Simulation summary

According to DFT (r2SCAN), a Ge7 P12 Sr1(10$\bar{1}$1) slab (space group R$\bar{3}$) (outermost layer Ge, subsurface P, from the bulk band edges) has an ionization potential of 5.25 eV.

At the DFT (r2SCAN) level, the (02-21) surface of AgCu3O2 (space group R-3m) (ending in O over AgCu3, from the bulk band edges) shows an ionization potential of 5.09 eV.